r2SCAN meta-GGA run on Ni2 Sc3 Zn1 (#123) finished: mean Bader charge (Sc) = 1.47 e, mean Bader charge (Ni) = -1.59 e, mean Bader charge (Zn) = -1.23 e
r2SCAN meta-GGA run on Ga6 Pt1 Sr1 (#123) finished: mean Bader charge (Sr) = 1.36 e, mean Bader charge (Pt) = -1.38 e, mean Bader charge (Ga) = 0.00 e
r²SCAN+U run on Rb2KCrF6 (I4/m) finished: mean Bader charge (Rb) = 0.91 e, mean Bader charge (K) = 0.89 e, mean Bader charge (Cr) = 2.04 e, mean Bader charge (F) = -0.79 e
r²SCAN+rVV10 run on Hg2CdS3 (Cc) finished: mean Bader charge (Hg) = 0.59 e, mean Bader charge (Cd) = 0.93 e, mean Bader charge (S) = -0.71 e